Simulation summary

With ωB97M-V/SMD//B3LYP-D4, we obtain for the aqueous oxidation of the Si-Ge bond of Si(OSiH3)3-GeH3 (a cluster model of SiGe under its native oxide) by H2O2 (3 further explicit waters, etchant at 1 mol/L, a second alternative to the lowest path found, one-step oxidation) (remark: this method missed its lab check; ωB97M-V's barriers for Ge and SiGe are far above those from measured etch rates) an activation free energy at 25 °C (largest rise from the reactants or any earlier minimum) of 117.3 kJ/mol.
Calculations on an In atom (neighbours O at 2.00, 2.07, 2.09 and 2.16 Å; nearest metal Zn at 3.13 Å; 2.24 Å from the defect) at an O vacancy (charge +2; the missing O was bonded to 2 In and 1 Zn; nearest metals Zn at 2.1 Å, In at 2.2 Å, In at 2.4 Å, Ga at 3.1 Å and Ga at 3.4 Å) in non-crystalline InGaZnO4 with LAK on r²SCAN geometries (remark: such values missed their lab check, which had only other elements; a learned potential made the glass) yield a C_Q(¹¹⁵In) of -320 MHz and a quadrupolar asymmetry of 0.46.
With HSE06, we obtain for Tc at the Hf position in monoclinic hafnium(IV) oxide (total magnetic moment 1 μB for q = -2 and 0 μB for q = -3) (remark: one charge is never the lowest (negative U)) a mass-weighted displacement ΔQ between charge states -2 and -3 of 6.86 amu^½ Å and a ΔR_max between charge states -2 and -3 of 0.81 Å.
With PBEsol, we obtain for the band of the bend of GeH bonded to two Ge (one mode per cell) at the reacting site after the step GeH3* → GeH* + H2(g) (at two bonded surface atoms (Ge-GeH3 and Ge-H)) on Si(110) surface with all other sites capped by H (cell area 1.3 nm²) (remark: the product may have lower forms) an ω_harm of 519 1/cm.
Calculations on an O atom (neighbours Ga at 1.84 Å (which has 3 O), Ga at 1.88 Å (4 O), Zn at 1.97 Å (4 O); 2.86 Å from the defect) at an O vacancy holding one H (charge 0; as H on metal; the missing O was bonded to 3 Ga; nearest metals Ga at 1.7 Å, Ga at 1.9 Å, Ga at 2.2 Å, Zn at 3.1 Å and Ga at 3.1 Å) in non-crystalline Ga-Zn oxide of metal composition Ga:Zn = 2:1 with HSE06 on r²SCAN geometries (remark: not checked against measurements; a learned potential made the glass; this form is never the stable one in HSE06) yield a ¹⁷O Fermi contact term of -62.4 MHz, a smallest-magnitude principal component of the oxygen-17 hyperfine interaction of -48.6 MHz, an intermediate-magnitude principal component of the oxygen-17 hyperfine interaction of -49.1 MHz and a ¹⁷O hyperfine tensor eigenvalue of greatest magnitude of -89.5 MHz.
With optB88-vdW//rev-vdW-DF2, we obtain for the reaction COH* → OH* + C* on Si-terminated C54-TiSi2(111) (remark: not checked against measurements; the surface itself rearranges) a reaction energy at infinite separation of the adsorbed species of -1.64 eV.
With transition-state theory on r²SCAN+rVV10, we obtain for MoO2Cl2 adsorbed on a full inhibitor layer of butanethiol (bound by BuSH + OH* → C4H9S* + H2O; 4.1 per nm²) on native oxide of molybdenum, modeled as amorphous MoO3 with 4.1 OH per nm² (1.46 nm² supercell) (remark: not checked against measurements; one patch of a glass that a learned potential made; with estimated vibrations) an Arrhenius desorption activation energy of the intact molecule at 400 °C of 0.46 eV, a log10 of the attempt frequency for molecular desorption in s⁻¹ at 400 °C of 16.4, a log10 of the rate coefficient for molecular desorption in s⁻¹ at 250 °C of 11.9 and a log10 of the rate coefficient for molecular desorption in s⁻¹ at 400 °C of 13.0.
Calculations on the aqueous cleavage of the Ge-O bond of Ge(OH)3-OSiH3 (a cluster model of SiGe's oxide) by HO2⁻ (keeping its O-O bond) (3 extra explicit H2O, [etchant] = 1 M, associative pathway) with PBE0-D3(BJ)/SMD//B3LYP-D4 (remark: this method missed its lab check) yield an activation free energy at 25 °C (largest rise from the reactants or any earlier minimum) of 39.8 kJ/mol and a decadic logarithm of the Eyring–Polanyi rate per bond in s⁻¹ at 25 °C with etchant at 1 mol dm⁻³ of 5.8.
With r²SCAN+rVV10, we obtain for Hf(NEtMe)4 adsorbed on hydroxylated hexagonal La2O3(0001), with 10.0 OH per nm² (non-dissociative adsorption, θ = 0.83 nm⁻²) (remark: not checked against measurements; one of several forms of this termination; the surface is metastable, as it has a lower form; a bond of the surface opens) an adsorbate binding energy Eb (more negative = stronger binding) of -1.86 eV.
Calculations on wurtzite Al0.75Sc0.25N with Zn on 4.17% of the cation sites and Zr on 4.17% of the cation sites (stress-free, one quasi-random Al32Sc12Zr2Zn2N48 cell) with r2SCAN (remark: not checked against measurements) yield a unit-cell parameter a of 3.253 Å and a c of 5.030 Å.
With PBE0-D3(BJ)//ωB97X-D3(BJ), we obtain for the gas-phase dissociative electron attachment e⁻ + ReMe3 → ReMe2 + CH3⁻ (remark: not checked against measurements) a minimum energy thermochemically required for the reaction at 0 K of 2.75 eV.
With PBE0-D3(BJ), we obtain for the gas-phase reaction BCl2(NEt2) → BCl2(NHEt) + C2H4 (remark: not checked against measurements) a single-step barrier height in enthalpy at 298 K of 335.0 kJ/mol and an activation entropy ΔS‡ at T = 298 K and p = 1 bar for a single step of 16 J/(mol K).
With r²SCAN+rVV10, we obtain for Cu(100) slab, initially bare, with N surface coverage of 1.0 atoms per square nanometre (1.01 nm² surface cell) (remark: from a provisional projection) a N-Cu ICOHP (avg.), added N attached to 5 Cu of -2.40 eV and a mean N-Cu bond order (ICOBI) for added N bonded to 5 Cu of 0.31.
With HSE06 + Boltzmann transport with a constant mean free path, we obtain for C15 MgCu2 (structure optimized with r2SCAN) (remark: not checked against measurements) a three-axis-averaged transverse orbital Δρ/ρ(0) at Bℓ = 100 T nm (ℓ the mean free path) of 3.4 %, a three-axis-averaged transverse orbital Δρ/ρ(0) at Bℓ = 1000 T nm (ℓ the mean free path) of 55 %, an orbital Δρ/ρ (B ∥ I, three-axis average, Bℓ = 100 T nm) of 1.8 % and an orbital Δρ/ρ (B ∥ I, three-axis average, Bℓ = 1000 T nm) of 27 %.
With RPBE on rescaled r²SCAN geometries, we obtain for an isolated [100] nanowire with a diameter of 0.65 nm, made of scandium trialuminide [Pm-3m, No. 221] (wire stoichiometry Al6Sc2, 8 atoms in the 1D unit cell, temperature 300 K, axial current flow) (remark: not checked against measurements) a ballistic Landauer conductance at μ − EF = -0.2 eV of 2.54 G₀, a ballistic Landauer conductance at μ − EF = -0.1 eV of 3.50 G₀, a ballistic Landauer conductance at μ − EF = +0.1 eV of 2.37 G₀ and a ballistic Landauer conductance at μ − EF = +0.2 eV of 3.09 G₀.
With r²SCAN+rVV10, we obtain for a 3-atom Rh cluster on monolayer h-BN (unreacted with the surface) (remark: this method missed its lab check) an energy of the heaped or upright form less the flat-lying form of -0.11 eV.